{"formula": "(111)-oriented germanium in which every top surface atom carries one H atom", "case": "etch step (*Ge)GeF3 + HF(g) → *GeH + GeF4(g) (HF breaking the last Ge-Ge back bond), 1.25 nm² supercell", "xc": "transition-state theory on r²SCAN+rVV10", "remark": "this method missed its lab check on barriers", "log10 of the rate of crossing the barrier in s⁻¹ (from the gas at 1 Torr, per free site, 25 °C)": -22.9, "log10 of the rate of crossing the barrier in s⁻¹ (from the gas at 1 Torr, per free site, 250 °C)": -12.0, "log10 of the rate of crossing the barrier in s⁻¹ (from the gas at 1 Torr, per free site, 600 °C)": -6.1, "log10 of the rate constant of crossing the barrier in s⁻¹ (from the adsorbed state, 25 °C)": -19.3, "log10 of the rate constant of crossing the barrier in s⁻¹ (from the adsorbed state, 250 °C)": -5.9, "log10 of the rate constant of crossing the barrier in s⁻¹ (from the adsorbed state, 600 °C)": 1.2}
{"formula": "α-cristobalite SiO₂(101) with 4.9 × 10¹⁴ F atoms per cm²", "case": "ligand transfer F* + Htfac → tfac* + HF (tfac = trifluoroacetylacetonate), which hands tfac to a top Si atom (originally bonded to 3 O and 1 F), surface unit cell of 1.63 nm²", "xc": "transition-state theory on r²SCAN+rVV10", "remark": "this method missed its lab check on barriers; the products lie above the transition state", "log10 of the rate of crossing the barrier in s⁻¹ (from the gas at 1 Torr, per free site, 150 °C)": -8.8, "log10 of the rate of crossing the barrier in s⁻¹ (from the gas at 1 Torr, per free site, 250 °C)": -7.2, "log10 of the rate of crossing the barrier in s⁻¹ (from the gas at 1 Torr, per free site, 350 °C)": -6.1, "log10 of the rate constant of crossing the barrier in s⁻¹ (from the adsorbed state, 150 °C)": -2.6, "log10 of the rate constant of crossing the barrier in s⁻¹ (from the adsorbed state, 250 °C)": 0.1, "log10 of the rate constant of crossing the barrier in s⁻¹ (from the adsorbed state, 350 °C)": 1.9}